HSE06 on r2SCAN geometries gives an In atom (bonded to 5 O; 3.41 Å from the defect) at an O vacancy (charge +2; the missing O was bonded to 2 In and 1 Ga; nearest metals Ga at 1.7 Å, In at 2.5 Å, In at 2.7 Å, Zn at 3.1 Å and In at 3.4 Å) in underdense amorphous InGaZnO4 of density 4.75 g/cm³ (remark: such values missed their lab check, which had only other elements; a learned potential made the glass) a QCC C_Q for In-115 of -188 MHz.